[r²SCAN] bixbyite indium oxide, Os-for-In substitution, In site in a shell of 6 O, mean radius 2.18 Å, charge states +3 and +2 with net moments of 2 μB and 3 μB respectively, the +3 state being metastable (remark: one charge would lose its carrier to a band; such energies were too low in their lab check): vertical transition energy for radiative electron capture, initial charge state +3 = 1.06 eV
[PBEsol ΔSCF on r2SCAN+rVV10 geometries] clean (111) surface of rhodium, C atom (in C2H5N; bonded to 3 H and N) of the adsorbed product of the step NMe2* → MeN=CH2* + H* (earlier: NMe2 is adsorbed alone), surface coverage 1.01 nm⁻² (remark: its lab check passed, but had no case like this; the product may have lower forms): C 1s core-level binding energy relative to E_F (calibrated against one experimental peak) = 284.96 eV
[r2SCAN on HSE06 geometries] monoclinic gallium oxide, Ag-for-Ga substitution, charge state -1, total spin 1/2, Ga site with CN = 6 (avg. Ga–O 2.00 Å), point group ≈ C1: N↑ − N↓ summed over all Ag atoms = 0.51 electrons, N↑ − N↓ summed over all Ga atoms = 0.01 electrons, N↑ − N↓ summed over all O atoms = 0.48 electrons
[r2SCAN+rVV10//rev-vdW-DF2] reaction Ru(Me-amd)2(CO)2* + O* → Ru(Me-amd)(CO)2* + CH3NC(CH3)(O)NCH3* on Ru(0001), Me-amd: N,N'-dimethylacetamidinate (remark: this method puts whole depositions too far uphill; a ligand is bound by another atom than usual): energy change of the surface reaction, each species adsorbed on its own = 0.71 eV
[LAK on r2SCAN geometries] Ce-doped α-Ga2O3 (R-3c) with 3.12% of the Ga sites substituted (1.3×10²¹ cm⁻³), regularly spaced neutral dopants, constrained to the pristine r2SCAN cell, no SO coupling (remark: the same calculation in HSE06 missed its lab check; dopant states pin the Fermi level, so the carrier count is an estimate): optical effective mass along the c axis (undoped host, rigid bands, same electron concentration) = 0.298 mₑ, optical effective mass perpendicular to the c axis (undoped host, rigid bands, same electron concentration) = 0.287 mₑ
[B3LYP-D4/C-PCM] fourth transition state in the aqueous cleavage of the Ge-O bond of GeF3-OSi(OH)3 (a cluster model of a silicate of Ge) by OH⁻, 3 further explicit waters, etchant at 1 mol/L, associative path; at this point: 2 H transfers: length of the Ge–O bond to the leaving group = 1.877 Å, imag. freq. (abs. value) = 608 cm⁻¹
[r²SCAN] c-Si (Fd-3m) at a substitutional Mn doping level of 3.9×10²⁰ cm⁻³ (atomic fraction 0.781%), regularly spaced neutral dopants, constrained to the pristine r2SCAN cell, no SO coupling (remark: not checked against measurements; the valence band edge is ill-defined): theoretical centroid of the lowest majority-spin Mn-d-derived gap state relative to E_VBM = 0.30 eV, theoretical bottom of the lowest majority-spin Mn d level in the gap (above the valence band edge) = 0.16 eV, theoretical top of the lowest majority-spin Mn d level in the gap above the valence band edge = 0.67 eV, filling of the lowest spin-majority Mn d state in the bandgap = 54 %, share on Mn of the lowest majority-spin Mn d level in the gap = 30 %
[optB86b-vdW] vdW heterojunction of 1L MgCl2 on 1L PtS2 with antiparallel AbC-AcB stacking order, stacking notation starts at the bottom, capitals mark anions, common in-plane lattice imposed on the layers (remark: not checked against measurements): VBM relative to the vacuum level above = -6.296 eV, E_CBM w.r.t. the vacuum above the top surface = -4.563 eV